DFT results

optB88-vdW//rev-vdW-DF2 run on SiH2Cl2* → SiH2Cl* + Cl* on Co/Si-terminated CoSi(100) with 1.9 EtCp/nm² preadsorbed, 1.56 nm² of surface per periodic cell (remark: the same calculation in rev-vdW-DF2 missed its lab check on clean surfaces' barriers; the barrier may be too high, as the path starts above the reactants' lowest state) finished: reverse Ea relative to isolated adsorbed products = 0.70 eV, Ea,app (from the gas-phase reactant) = -1.10 eV
RPBE//rev-vdW-DF2 run on reaction Si3H8* → SiH3SiH2* + SiH3* on Ni/Si-terminated NiSi(111) precovered with 1.9 dmap per nm², 1.54 nm² cell, dmap: 1-dimethylamino-2-propoxide (remark: the layer has a lower arrangement that the search missed; getting through the layer probably has a higher barrier; only an estimate, as no saddle converged) finished: reverse Ea relative to isolated adsorbed products = 2.22 eV, Ea,app (from the gas-phase reactant) = 1.66 eV
RPBE//rev-vdW-DF2 run on transfer of one hydrogen atom from CH3CH2I* to the surface, leaving CH3CHI*, on Ir(111) initially covered with 1.9 Cp rings/nm², 1.61 nm² of surface per periodic cell (remark: the layer has a lower arrangement that the search missed; further bonds break past the saddle) finished: reverse Ea relative to isolated adsorbed products = 0.91 eV
rev-vdW-DF2 run on Si2H6(ad) → 2 SiH3(ad) on Mo(321) ((CH3)3CN precoverage: 3.0 nm⁻²), 1.67 nm² of surface per periodic cell (remark: this method missed its lab check on clean surfaces' barriers; the layer has a lower arrangement that the search missed; the layer rearranges into a higher form than its reference, and a lower one may exist; the search may have missed a lower arrangement of the layer; the path may rise further; only an estimate, as no saddle converged; further bonds break past the saddle) finished: reverse Ea relative to isolated adsorbed products = 3.42 eV, Ea,app (from the gas-phase reactant) = -1.86 eV